Simulation summary

## UGeTe4 (space group Cmc21, #36)
DFT-r2SCAN results
calculated bandgap: 0.6 eV

## Mg2ZnS3 (space group Cmc21, #36)
DFT-HSE06 results
calculated bandgap: 4.2 eV